{"compound": "barium titanium molybdenum oxide Ba2TiMoO6", "space_group": "No. 123", "system": "-1.5% biaxial strain in the (001) plane", "method": "PET-OMAD-S (machine-learned potential)", "cell volume per atom [Å³ per atom]": 13}
{"compound": "ordered In0.5Al0.5As0.5Sb0.5", "space_group": "No. 25", "method": "PET-OMat-S (machine-learned potential)", "Voigt–Reuss–Hill shear modulus [GPa]": 26.21, "Young's modulus (Voigt–Reuss–Hill average) [GPa]": 66.72}